First-principles data

Within r²SCAN, tetragonal Rh4CoAl5(110) surface (#123) (film 8.3 angstroms in thickness) is found to have a mean distance to the nearest neighbour of 2.506 Å, a distance between the film's outermost nuclei of 6.406 Å and a shortest distance between two atoms of 2.406 Å.

Within GGA-PBEsol, monoclinic Co2Pd2Ni5(100) surface (#12) (film 10.2 angstroms in thickness) is found to have a mean distance to the nearest neighbour of 2.416 Å, a distance between the film's outermost nuclei of 9.465 Å and a shortest distance between two atoms of 2.334 Å.

orthorhombic ScNiGa2(010) surface (#63) (film 18.9 angstroms in thickness) was studied in r²SCAN, where its mean distance to the nearest neighbour equals 2.494 Å, its distance between the film's outermost nuclei equals 17.12 Å and its shortest distance between two atoms equals 2.419 Å.

orthorhombic Zr3Ir2NiZnAl2(010) surface (#38) (film 12.2 angstroms in thickness) was studied in r²SCAN, where its mean distance to the nearest neighbour equals 2.596 Å, its distance between the film's outermost nuclei equals 10.62 Å and its shortest distance between two atoms equals 2.450 Å.

Within r²SCAN, tetragonal NbPd4(100) surface (#87) (film 6.2 angstroms in thickness) is found to have a mean distance to the nearest neighbour of 2.656 Å, a distance between the film's outermost nuclei of 5.477 Å and a shortest distance between two atoms of 2.616 Å.

Within GGA-PBEsol, a (11-20)-oriented film of MoRuGe (around 8 Å in thickness, indices relative to the ordered structure's axes, outermost Ru exchanged for W) is found to have a mean distance to the nearest neighbour of 2.564 Å, a height between the outermost atoms of 7.440 Å and a distance from a replaced site to the nearest atom of the rest of the film of 2.610 Å.

hexagonal ZrIrAs(11-20) surface (#187) (film 4.3 angstroms in thickness) was studied in r²SCAN, where its mean distance to the nearest neighbour equals 2.594 Å, its distance between the film's outermost nuclei equals 2.638 Å and its shortest distance between two atoms equals 2.522 Å.

monoclinic Ga7Al3(110) surface (#12) (film 15.3 angstroms in thickness) was studied in r²SCAN, where its mean distance to the nearest neighbour equals 2.742 Å, its distance between the film's outermost nuclei equals 14.38 Å and its shortest distance between two atoms equals 2.663 Å.

cubic RuSn(110) surface (#221) (film 13.6 angstroms in thickness) was studied in r²SCAN, where its mean distance to the nearest neighbour equals 2.711 Å, its distance between the film's outermost nuclei equals 11.62 Å and its shortest distance between two atoms equals 2.642 Å.

hexagonal Ni2AuIn(10-10) surface (#183) (film 5.8 angstroms in thickness) was studied in r²SCAN, where its mean distance to the nearest neighbour equals 2.500 Å, its distance between the film's outermost nuclei equals 4.303 Å and its shortest distance between two atoms equals 2.433 Å.

Within r²SCAN, arsenopyrite-type FeAsSe(010) surface (film 8.7 angstroms in thickness) is found to have a mean distance to the nearest neighbour of 2.285 Å, a distance between the film's outermost nuclei of 7.517 Å and a shortest distance between two atoms of 2.228 Å.

Within r²SCAN, monoclinic W2Mo2Co(010) surface (#8) (film 7.8 angstroms in thickness) is found to have a mean distance to the nearest neighbour of 2.569 Å, a distance between the film's outermost nuclei of 6.122 Å and a shortest distance between two atoms of 2.526 Å.

Within r²SCAN, orthorhombic HfTi2O(100) surface (#65) (film 11.4 angstroms in thickness) is found to have a mean distance to the nearest neighbour of 2.129 Å, a distance between the film's outermost nuclei of 9.540 Å and a shortest distance between two atoms of 2.063 Å.

The (10-10) surface of PdGaO2 (R-3m) (8.4 Å film) was studied in r²SCAN, where its mean distance to the nearest neighbour equals 1.939 Å, its distance between the film's outermost nuclei equals 7.681 Å and its shortest distance between two atoms equals 1.851 Å.

Within r²SCAN, rhombohedral Ti2Pd2Sn(10-11) surface (#166) (film 11.1 angstroms in thickness) is found to have a mean distance to the nearest neighbour of 2.628 Å, a distance between the film's outermost nuclei of 10.03 Å and a shortest distance between two atoms of 2.462 Å.

Within r²SCAN, the (11-20) surface of Cs3RbNa2As2 (P3m1) (5.4 Å film) is found to have a mean distance to the nearest neighbour of 3.191 Å, a distance between the film's outermost nuclei of 3.731 Å and a shortest distance between two atoms of 2.762 Å.

A (100) film of NbPt6Ni2 (about 11 Å thick (on the ordered crystal's own axes), with Pd for the outermost Pt) was studied in GGA-PBEsol, where its mean distance to the nearest neighbour equals 2.609 Å, its height between the outermost atoms equals 9.994 Å and its distance from a replaced site to the nearest atom of the rest of the film equals 2.559 Å.

The (100) surface of Au4Ag5In (C2/m) (7.2 Å film) was studied in r²SCAN, where its mean distance to the nearest neighbour equals 2.819 Å, its distance between the film's outermost nuclei equals 5.730 Å and its shortest distance between two atoms equals 2.773 Å.

Within GGA-PBEsol, the (001) surface of V2Ni3 (Cmcm) (6.1 Å film) is found to have a mean distance to the nearest neighbour of 2.391 Å, a distance between the film's outermost nuclei of 3.995 Å and a shortest distance between two atoms of 2.377 Å.

tetragonal Sc5RuAl4(110) surface (#123) (film 9.3 angstroms in thickness) was studied in r²SCAN, where its mean distance to the nearest neighbour equals 2.841 Å, its distance between the film's outermost nuclei equals 7.732 Å and its shortest distance between two atoms equals 2.643 Å.

Within r²SCAN, the (11-20) surface of BaAuZnIn (R3m) (4.5 Å film) is found to have a mean distance to the nearest neighbour of 2.887 Å, a distance between the film's outermost nuclei of 2.735 Å and a shortest distance between two atoms of 2.573 Å.

rhombohedral BaLa2Co(11-20) surface (#166) (film 4.0 angstroms in thickness) was studied in r²SCAN, where its mean distance to the nearest neighbour equals 2.908 Å, its distance between the film's outermost nuclei equals 2.815 Å and its shortest distance between two atoms equals 2.480 Å.

The (100) surface of MgZnO2 (Pmma) (14.8 Å film) was studied in HSE, where its mean distance to the nearest neighbour equals 2.102 Å, its distance between the film's outermost nuclei equals 12.78 Å and its shortest distance between two atoms equals 2.064 Å.

tetragonal CoPt2Pd(110) surface (#123) (film 3.8 angstroms in thickness) was studied in r²SCAN, where its mean distance to the nearest neighbour equals 2.589 Å, its distance between the film's outermost nuclei equals 1.970 Å and its shortest distance between two atoms equals 2.536 Å.

Within r²SCAN, cubic YbPt3(111) surface (#221) (film 4.7 angstroms in thickness) (remark: doubtful) is found to have a mean distance to the nearest neighbour of 2.773 Å and a shortest distance between two atoms of 2.725 Å.

The (010) surface of TiV2C (Cmcm) (4.3 Å film) was studied in r²SCAN, where its mean distance to the nearest neighbour equals 2.217 Å, its distance between the film's outermost nuclei equals 3.299 Å and its shortest distance between two atoms equals 2.211 Å.

The (100) surface of Y5InTe4 (I4/m) (9.6 Å film) was studied in r²SCAN, where its mean distance to the nearest neighbour equals 2.988 Å, its distance between the film's outermost nuclei equals 9.160 Å and its shortest distance between two atoms equals 2.922 Å.

Within GGA-PBEsol, tetragonal LiUN2(001) surface (#141) (film 11.0 angstroms in thickness) is found to have a mean distance to the nearest neighbour of 2.171 Å, a distance between the film's outermost nuclei of 8.124 Å and a shortest distance between two atoms of 2.162 Å.

Within r²SCAN, MnP-type IrSi(110) surface (#62) (film 5.6 angstroms in thickness) is found to have a mean distance to the nearest neighbour of 2.349 Å, a distance between the film's outermost nuclei of 4.872 Å and a shortest distance between two atoms of 2.302 Å.

The (110) surface of PtNiSb4 (P2/m) (6.3 Å film) was studied in r²SCAN, where its mean distance to the nearest neighbour equals 2.526 Å, its distance between the film's outermost nuclei equals 4.200 Å and its shortest distance between two atoms equals 2.509 Å.

Within r²SCAN, rhombohedral Ta3Mo4(0001) surface (#166) (film 6.5 angstroms in thickness) is found to have a mean distance to the nearest neighbour of 2.673 Å, a distance between the film's outermost nuclei of 5.211 Å and a shortest distance between two atoms of 2.606 Å.

Within r²SCAN, tetragonal CaScSe2(100) surface (#129) (film 4.0 angstroms in thickness) is found to have a mean distance to the nearest neighbour of 2.677 Å, a distance between the film's outermost nuclei of 2.602 Å and a shortest distance between two atoms of 2.596 Å.